Computed values

reaction Ru(cymene)(tmm)* → Ru(cyclo[C(CH(CH3)2)CHCHC(CH2)CHCH])(tmm)* + H* on Ru(0001) precovered with 3.8 NH per nm², 1.59 nm² cell, cymene: p-cymene, tmm: trimethylenemethane by harmonic transition-state theory on rev-vdW-DF2 (remark: this method missed its lab check on clean surfaces' barriers; any barrier to entering the layer is left out; may be too fast, as any rise to the separated fragments isn't counted) => log₁₀ of the reaction probability per gas-surface collision at 300 °C, without blocking by the layer 0.0
MoOCl3(ads) → MoCl3(ads) + O(ads) on Mo(110) at a Cl precoverage of 8.0 nm⁻², 1.12 nm² cell by harmonic transition-state theory on RPBE//rev-vdW-DF2 (remark: the layer rearranges into a higher form than its reference, and a lower one may exist; may be too fast, as any rise to the separated fragments isn't counted) => log₁₀ of the reaction probability per gas-surface collision at 300 °C, without blocking by the layer -30.5
surface reaction N2H4(ads) → 2 NH2(ads) on Rh(111) with PF3 preadsorbed at a coverage of 3.0 nm⁻², 1.01 nm² cell by harmonic transition-state theory on rev-vdW-DF2 (remark: this method missed its lab check on clean surfaces' barriers; any barrier to entering the layer is left out) => log₁₀ of the reaction probability per gas-surface collision at 300 °C, without blocking by the layer 0.0
reaction Ir(CH2CHCHCH2)(Cp)* → Ir(CH2CHCHCH2)* + (Cp)* on Ir(211) precovered with 7.7 NH per nm², 1.82 nm² cell by harmonic transition-state theory on rev-vdW-DF2 (remark: this method missed its lab check on clean surfaces' barriers; any barrier to entering the layer is left out; may be too fast, as any rise to the separated fragments isn't counted) => log₁₀ of the reaction probability per gas-surface collision at 300 °C, without blocking by the layer -0.1